Computed values

* an extra C atom in amorphous Ir45Ta55, in one cell, at the most stable site, with nearby atoms Ta 2.16, Ta 2.17, Ta 2.17, Ta 2.18, Ta 2.21, Ta 2.22 Å away: r²SCAN (remark: a learned potential made the glass) vibration frequency of the softest of the three carbon modes in a static host 594 cm^-1, partial-Hessian vibrational frequency (only the C atom displaced, middle of three modes) 621 cm^-1, vibrational frequency ν$_{max}$ of C (highest of 3 modes, fixed host) 681 cm^-1
* atomic C on the stepped Ru(10$\bar{1}$5) surface, C areal density 1.0 nm⁻², minimum-energy site: rev-vdW-DF2 lowest of three vibrational eigenfrequencies with only the C atom free to move 342 cm^-1, intermediate frequency among the three frozen-host vibrational modes of the carbon atom 470 cm^-1, vibrational wavenumber of C in the frozen host (highest of its three modes) 499 cm^-1